Calculated properties

[MACE-MPA-0 (machine-learned potential)] ScBa2TaO6 [P4/mmm], P4/mmm order with 67% unlike pairs: ΔHf = -3.30 eV atom⁻¹
[PBEsol] YAg2Al3 [P6/mmm]: average volume per atom = 18.7 Å^3/atom
[PBE] TiTaSi2 [Pmm2]: ΔHf = -0.38 eV atom⁻¹
[MACE-MPA-0 (machine-learned potential)] Na2InCrO4 [C2/m], biaxially strained by +0.75% in the (001) plane: E(ε) − E(0) = 0.867 meV per atom, average of the two in-plane principal stresses (tension taken as positive) = 1.530 GPa